titanium monosulfide (TiS) in P-6m2, No. 187, after r2SCAN structural relaxation
functional: PBEsol + Boltzmann transport with a constant mean free path
remark: the same calculation in r2SCAN missed its lab check
Hall carrier concentration n_H at 295 K (from the magnitude of the mean R_H): 0.237 ×10²² cm⁻³
Hall mobility at 295 K divided by the mean free path in nm: 3.21 cm2/V·s

Mg-substituted wurtzite Al0.67Sc0.33N, 18.8% on cation sites, with 6.25% of N sites vacant to compensate, zero pressure, one Al23Sc16Mg9N45 SQS, single-domain state
functional: HSE
remark: not checked against measurements
elastic constant C11: 240 GPa
elastic constant C12: 124 GPa
elastic constant C13: 103 GPa
elastic constant C33: 111 GPa
elastic constant C44: 88 GPa

amorphous Hf0.5Zr0.5O2 on amorphous SiO2, mean line of the regular Zr atoms inside the amorphous Hf0.5Zr0.5O2 in a stack
functional: PBEsol on HSE06 geometries
remark: one small model of the interface
σ of the initial-state Zr 3d core-level shifts over atoms: 0.23 eV

HexSH adsorbed on bare β-Mo2N(001), molecularly adsorbed at 0.69 per nm²
functional: r²SCAN+rVV10
remark: the surface is metastable, as it has a lower form; at best metastable, as a reacted form is lower in r2SCAN+rVV10
minimum S-Mo distance between adsorbate S and surface Mo: 2.53 Å
maximum change in S–C bond length upon adsorption: 0.018 Å
maximum change in C–H bond length upon adsorption: 0.017 Å
largest C-C bond length change upon adsorption: -0.010 Å

pseudomorphic molybdenum on rhodium (100)
functional: GGA-PBEsol
remark: the same calculation in r2SCAN+rVV10 missed its lab check on wetting
formation energy per atom of monolayer 1 relative to the unstrained bulk metal (negative = wetting): 0.22 eV
layer-resolved formation energy per atom, ML 2, relative to unstrained bulk metal: 0.03 eV
layer-resolved formation energy per atom, ML 3, relative to unstrained bulk metal: 0.44 eV
γ(1 ML/substrate) − γ(bare substrate), with μ_metal = E_bulk: 0.49 J/m^2
monolayer binding energy per adatom, relative to atoms in vacuum, for the first ML (> 0 if bound): 6.90 eV
energy of the substrate-capped first monolayer relative to the uncapped overlayer, per film atom: -0.91 eV

wurtzite aluminum nitride, Al-site P (PAl), q = -2, P displaced from the lattice site after relaxation
functional: HSE06 (partly with r²SCAN force constants) + T-matrix
remark: not checked against measurements; the defect's scattering is probably a little low; a weak resonance can come from the cell's size
phonon frequency at the scattering resonance: 3.1 THz

zinc-blende gallium arsenide in F-43m, No. 216, Ga-site In (InGa), dopant-favourable growth limit, (Δμ_In, Δμ_Ga) = (0, -0.13) eV with respect to the elements
functional: r²SCAN with HSE06 band edges
remark: not checked against measurements
formation energy (charge 0, Fermi level at VBM): 0.19 eV
formation energy (E_F = E_g/2): 0.19 eV

gas-phase formation of CH3N(CH3)SiH2SiHCl2 and H2 from SiH3N(CH3)2 and SiH2Cl2 by silylation
functional: ωB97M-V//ωB97X-D3(BJ)
remark: not checked against measurements
molar reaction enthalpy Δ_rH at T = 298 K: 13.8 kJ mol⁻¹
ΔG of reaction at 100 °C and 1 bar: 32.0 kJ mol⁻¹
ΔG of reaction at 200 °C and 1 bar: 37.3 kJ mol⁻¹
ΔG of reaction at 300 °C and 1 bar: 42.5 kJ mol⁻¹
ΔG of reaction at 400 °C and 1 bar: 47.5 kJ mol⁻¹